Calculated properties

the gas-phase reaction SiMe3(OMe) + HF → SiMe2F(OMe) + CH4 was studied in transition-state theory on r2SCAN-D4//PBE0-D3(BJ) (remark: not checked against measurements; the barrier from the reactants' complex may be much higher), where its log10 of the reaction frequency per molecule (s⁻¹) in 100 Pa of co-reactant at 200 °C equals -9.9, its log10 of the reaction frequency per molecule (s⁻¹) in 100 Pa of co-reactant at 300 °C equals -7.8 and its log10 of the reaction frequency per molecule (s⁻¹) in 100 Pa of co-reactant at 400 °C equals -6.2.